DFT results

r2SCAN gives Al-site Hg (site 1 of 2) in Al<sub>3</sub>Pt<sub>12</sub>W (P4/mmm) (site fraction 1/6) a lattice constant a of 3.932 Å, a lattice parameter c of 15.70 Å, a doped-site bond distance d<sub>avg</sub>, averaged over the 12 nearest neighbours of 2.826 Å and a volume change per atom of 1.543 %. r2SCAN gives PtRu<sub>4</sub> (P6<sub>3</sub>/mmc) a lattice constant a of 2.716 Å and a lattice parameter c of 21.70 Å.